First-principles data

[HSE06 ΔSCF on r2SCAN+rVV10 geometries] hydroxylated α-Al2O3(0001), with 15.3 bridging OH per nm², surface O atom (bonded to 2 Al, and to Hf of the adsorbate; level with the adsorbate-free surface's top heavy atom; one of 2 alike) beside the adsorbed product of the step O-H* + O-Hf(OH)3* → (O)2Hf(OH)2* + H2O (earlier: HfCl4 binds at O-H and loses Cl as HCl, then H2O replaces the grafted group's Cl with OH, releasing HCl (three times)), coverage 0.73 per nm² (remark: its lab check passed, but had no case like this; the product may have lower forms): binding energy Eb of the oxygen 1s level with respect to the vacuum level of the surface without adsorbates (calibrated to one measured line) = 534.03 eV, O 1s binding energy shift relative to the substrate peak = -0.13 eV
[r2SCAN ΔSCF on r2SCAN+rVV10 geometries] bare hexagonal La2O3(0001), surface O atom (bonded to 3 La, and to C of the adsorbate; 0.5 Å above the adsorbate-free surface's top heavy atom) beside intact adsorbed acetic acid, coverage 0.83 per nm² (remark: its lab check passed, but had no case like this; at best metastable, as a reacted form is lower; a little less sure, as it converged slowly): binding energy Eb of the oxygen 1s level with respect to the vacuum level of the surface without adsorbates (calibrated to one measured line) = 535.22 eV
[PBEsol ΔSCF on r2SCAN+rVV10 geometries] Ge(100)-(2×1), with one OH and one H on each dimer, and every OH on the same side of the row, surface O atom (bonded to C of the adsorbate; accepting an H bond from O; 0.6 Å above the adsorbate-free surface's top heavy atom) beside reacted CO (turned into CHO2 (with OH from the slab, on Ge)), coverage 0.78 per nm² (remark: other products may be lower; less sure, as electrons probably drifted into a level that the hole pulls down): binding energy Eb of the oxygen 1s level with respect to the vacuum level of the surface without adsorbates (calibrated to one measured line) = 536.64 eV
[PBEsol ΔSCF on r2SCAN+rVV10 geometries] anatase TiO2(001) hydroxylated to 4.7 terminal OH groups/nm², surface O atom (bonded to Ti, and to Ti of the adsorbate; 0.1 Å above the adsorbate-free surface's top heavy atom; one of 2 alike) beside the adsorbed product of the step O-H* + O-Ti(C5H5)(NMe2)2* → (O)2Ti(C5H5)(NMe2)* + HNMe2 (earlier: TiCp(NMe2)3 binds at O-H and loses NMe2 as HNMe2), at a coverage of 0.78/nm² (remark: its lab check passed, but had no case like this; the real surface's full reconstruction is left out; the product may have lower forms): binding energy Eb of the oxygen 1s level with respect to the vacuum level of the surface without adsorbates (calibrated to one measured line) = 535.58 eV, O 1s binding energy shift relative to the substrate peak = -0.11 eV
[HSE06 ΔSCF on r2SCAN+rVV10 geometries] (0001) face of low quartz (α-SiO2), terminated by geminal silanols at 9.7 per nm², surface O atom (bonded to Si, and to Al of the adsorbate; accepting an H bond from O; 0.2 Å below the adsorbate-free surface's top heavy atom) beside the adsorbed product of the step O-H* + AlMe3 → O-AlMe2* + CH4, at a coverage of 0.70/nm² (remark: its lab check passed, but had no case like this; the product may have lower forms): binding energy Eb of the oxygen 1s level with respect to the vacuum level of the surface without adsorbates (calibrated to one measured line) = 536.69 eV, O 1s binding energy shift relative to the substrate peak = -1.29 eV
[PBEsol ΔSCF on r2SCAN+rVV10 geometries] surface-hydroxylated m-ZrO2(-111) (4.5 OH_br/nm²), O atom (bonded to C and Si, and to Zr of the surface; accepting an H bond from O; one of 3 alike) of intact adsorbed Si(nPr)(OMe)3, at a coverage of 0.75/nm² (remark: its lab check passed, but had no case like this; a bond of the surface opens): binding energy Eb of the oxygen 1s level with respect to the vacuum level of the surface without adsorbates (calibrated to one measured line) = 537.48 eV, O 1s binding energy shift relative to the substrate peak = 2.65 eV
[PBEsol ΔSCF on r2SCAN+rVV10 geometries] surface-hydroxylated m-HfO2(-111) (2.3 OH_t and 2.3 OH_br per nm²), surface O atom (bonded to H and 3 Hf; donating an H bond to Cl; 1.1 Å below the adsorbate-free surface's top heavy atom) beside reacted SiMeCl3 (split into CH3Cl2Si (on Hf and O) and Cl (on Hf)), at a coverage of 0.76/nm² (remark: its lab check passed, but had no case like this; other products may be lower): binding energy Eb of the oxygen 1s level with respect to the vacuum level of the surface without adsorbates (calibrated to one measured line) = 536.87 eV, O 1s binding energy shift relative to the substrate peak = 1.52 eV
[r2SCAN ΔSCF on r2SCAN+rVV10 geometries] β-Si3N4(0001) with 6.0 Si-H and 6.0 NH per nm², O atom (bonded to Si of the surface; accepting an H bond from N) of reacted O3 (split into OH (with H from the slab, on Si), O (on Si) and O (on N)), coverage 0.67 per nm² (remark: its lab check passed, but had no case like this; other products may be lower; less sure, as electrons probably drifted into a level that the hole pulls down): binding energy Eb of the oxygen 1s level with respect to the vacuum level of the surface without adsorbates (calibrated to one measured line) = 533.30 eV